First-principles data

Task: estimate the DFT (r2SCAN) result for the (001) surface plane of Ba$_2$InO$_4$ (I4/mmm, tetragonal) (13.1 Å thick).
Answer: mean nearest-neighbor separation 2.288 Å, height difference between the highest and lowest nuclei in the film 10.92 Å and smallest interatomic separation 2.114 Å

Task: estimate the DFT (r2SCAN) result for the (100) surface plane of ZrSi2-type hafnium digermanide (3.8 Å thick).
Answer: mean nearest-neighbor separation 2.575 Å, height difference between the highest and lowest nuclei in the film 4.261 Å and smallest interatomic separation 2.496 Å